Computed values

Ga$_{9}$Mn$_{3}$Y [C2/m], -1.5% uniaxial strain along [001]
functional: DFT-r2SCAN
remark: doubtful
strain energy: 1.091 meV per atom
σ$_{uniaxial}$ (tensile > 0): -1.552 GPa

BiO$_{3}$Sc [Cc], -0.75% uniaxial strain along [001]
functional: DFT-PBEsol
strain energy: 0.476 meV per atom
σ$_{uniaxial}$ (tensile > 0): -1.331 GPa

Co$_{7}$Ni$_{2}$ [Immm], -1% biaxial strain in the (100) plane
functional: SevenNet-0 (machine-learned potential)
strain energy: 1.813 meV per atom
mean in-plane stress (negative in compression): -2.696 GPa

O$_{4}$SnSr$_{2}$ [P4$_{2}$/ncm], +3.6% biaxial strain in the (001) plane
functional: PET-OMAD-S (machine-learned potential)
strain energy: 17.99 meV per atom
mean in-plane stress (negative in compression): 5.185 GPa

Li7TaO6 [R3], +1% biaxial strain in the (10-10) plane, other dimensions held
functional: PET-MAD-S 1.6+D3(BJ) (machine-learned potential)
strain energy: 1.476 meV per atom
mean in-plane stress (negative in compression): 2.520 GPa

Pb$_{2}$SSnSrTe$_{3}$ [Pm], +1% uniaxial strain along [100]
functional: DFT-PBEsol
strain energy: 0.333 meV per atom
σ$_{uniaxial}$ (tensile > 0): 0.341 GPa

Ag$_{2}$Al$_{5}$Cu [Cmmm], -2.25% biaxial strain in the (010) plane
functional: EAM (force field)
strain energy: 6.254 meV per atom
mean in-plane stress (negative in compression): -2.822 GPa

CGe$_{10}$SiSn$_{4}$ [P1], -2.25% biaxial strain in the (001) plane, other dimensions held
functional: DFT-PBEsol
strain energy: 12.81 meV per atom
mean in-plane stress (negative in compression): -3.909 GPa

Al$_{3}$AsN$_{2}$ [Cmc2$_{1}$], +0.75% biaxial strain in the (001) plane
functional: DFT-r2SCAN
strain energy: 1.465 meV per atom
mean in-plane stress (negative in compression): 2.399 GPa

AsGaIn$_{5}$Sb$_{5}$ [P3m1], -0.75% biaxial strain in the (0001) plane
functional: PET-OMAD-S+D3(BJ) (machine-learned potential)
strain energy: 1.012 meV per atom
mean in-plane stress (negative in compression): -0.697 GPa

B$_{4}$Mn [Immm], +1.2% biaxial strain in the (100) plane
functional: PET-OMat-S (machine-learned potential)
strain energy: 4.214 meV per atom
mean in-plane stress (negative in compression): 7.431 GPa

hexagonal diamond Si, -3.6% biaxial strain in the (11-20) plane, other dimensions held
functional: Stillinger-Weber (force field)
strain energy: 40.14 meV per atom
mean in-plane stress (negative in compression): -9.477 GPa

CrO$_{12}$W$_{3}$ [Cm], +1% biaxial strain in the (001) plane
functional: DFT-PBEsol
strain energy: 0.608 meV per atom
mean in-plane stress (negative in compression): 1.702 GPa

RhPt8 [I4/mmm], +1.5% uniaxial strain along [001]
functional: MACE-MPA-0 (machine-learned potential)
strain energy: 1.239 meV per atom
σ$_{uniaxial}$ (tensile > 0): 1.736 GPa

WS3 [Pm-3m], +1% uniaxial strain along [111], other dimensions held
functional: DFT-PBEsol
strain energy: 0.905 meV per atom
σ$_{uniaxial}$ (tensile > 0): 1.338 GPa

ClISc [P1], +0.75% biaxial strain in the (001) plane
functional: rev-vdW-DF2
strain energy: 0.524 meV per atom
mean in-plane stress (negative in compression): 0.497 GPa